DFT results

NbCo3B2 (niobium cobalt boride) (#191) | PET-OMat-S (machine-learned potential) (remark: without LO-TO splitting) | highest zone-center phonon frequency 722 cm-1
Ag2S2TeTi (#36) | MACE-MPA-0 (machine-learned potential) (remark: without LO-TO splitting) | highest zone-center phonon frequency 378 cm-1
NbMnPtAl (F-43m) | GGA-PBEsol (remark: without LO-TO splitting) | highest zone-center phonon frequency 289 cm-1
intermetallic BaCaPb (#129) | HSE (remark: without LO-TO splitting) | highest zone-center phonon frequency 189 cm-1